DFT results

Crystal, Space group, Functional, Density of electronic states g(E) within roughly 0.2 eV on either side of the Fermi level [states/eV per atom], G_Hill [GPa], Hill-averaged Young's modulus [GPa], Single-crystal elastic constant C11 [GPa], Single-crystal elastic constant C12 [GPa], Single-crystal elastic constant C13 [GPa]
LaZrCo2Sn2, P-3m1, DFT (PBEsol), 0.579, 57.16, 144.0, 203.7, 71.46, 61.21